Calculated properties

Formula, Space group, Functional, "Near-Fermi-level density of states (DOS, window half-width ≈ 0.2 eV) [states/eV per atom]", Shear modulus (VRH average) [GPa], Hill-averaged Young's modulus [GPa], Elastic stiffness c11 [GPa], Elastic stiffness c12 [GPa], Elastic stiffness c13 [GPa]
Lu3RuGa2Zn3, "P-62m, no. 189", GGA-PBEsol, 0.849, 37.66, 99.51, 133.3, 60.75, 82.65